Simulation summary

formula & case & functional & remark & lower bound on log₁₀(r_Mo,ox/r_SiO$_{2}$) for oxidized Mo at 150 °C & lower bound on log₁₀(r_Mo,ox/r_SiO$_{2}$) for oxidized Mo at 250 °C & upper limit of log10 of the uptake rate on oxidised Mo over that on SiO$_{2}$ at 150 °C & upper limit of log10 of the uptake rate on oxidised Mo over that on SiO$_{2}$ at 250 °C \\
\hline
amorphous MoO3 with 4.1 OH per nm² (a model of molybdenum's native oxide) versus amorphous SiO2 with 4.1 OH per nm² & initial uptake of HfCl4 after the inhibitor acetic acid (100 Pa; a full layer wherever it stays), precursor at 10 Pa & transition-state theory on ωB97M-V//r2SCAN+rVV10 (no better than guessing on published processes) & r2SCAN+rVV10 missed its lab check on sticking probabilities; first steps on ideal surfaces, not a film's selectivity; one patch of a glass that a learned potential made; the limits are for a further step that takes 1 s or no time; the slab has a lower form; this approach missed its lab check on selectivity; uptake on SiO2 may be too low; uptake on oxidised Mo is rough & -6.0 & -8.2 & 1.8 & 1.7 \\